ωB97X-D3(BJ) predicts that the gas-phase abstraction RhCl3 + GeH3 → RhCl2 + GeH3Cl (remark: a ground state's spin is unsure) has a r(Rh–Cl) of the reacting bond in the first reactant of 2.16 Å, a MBO of the reacting Rh–Cl bond in reactant 1 of 1.09 and an atomic charge of Rh in the first reactant from Hirshfeld population analysis of 0.47 e.